Calculated properties

## SnCo7 in Fm-3m, #225, on the lattice of Rh7Sn
r²SCAN results
electronic density of states near the Fermi level (within about 0.2 eV): 0.872 states/eV per atom
DOS spin polarization near E_F: -67.88 %
largest local magnetic moment (spin contribution): 2.003 μ_B

## Zr3W2 in I4/mmm
r²SCAN results
D_calc: 10.74 g/cm^3
mean nearest-neighbour distance: 2.852 Å
lattice constant a: 3.390 Å
unit cell dimension c: 17.25 Å
average first-shell bond length around the Zr site: 3.141 Å